r²SCAN molecular dynamics gives the recoil ejection of SiCl from the surface of initially bare Si(100), with buckled dimers (p(2×2)), then modified (added HCl: 3.4 per nm²) (kick along the outward normal to the group SiCl as a whole, which has 3 Si-Si bonds to the surface and whose Si lies 1.95 Å below the highest atom, 1.18 nm² cell at 0 K, one trajectory after a recoil of 10.13 eV) a Δr_max of the slab atoms as the ejected SiCl comes clear of 1.06 angstrom. r²SCAN molecular dynamics predicts that the recoil ejection of SiF from the surface of β-Si3N4(0001) with 6.0 F and 6.0 NH per nm² (SiF launched as a whole with 21.86 eV along the outward normal, its Si having 3 bonds to surface N and lying 1.28 Å below the outermost atom, 1.50 nm² surface cell, T = 0 K, single trajectory) has a Δr_max of the slab atoms as the ejected SiF(NH) comes clear of 0.65 angstrom.